Simulation summary

Crystal & Case & Theory & Remark & Energy relative to the perovskite phase [meV per formula unit] \\
\hline
4H polytype of DyAlO$_3$ & stress-free & r²SCAN+rVV10 & not checked against measurements; the 4H hexagonal cell's phonons weren't tested & 596.9 \\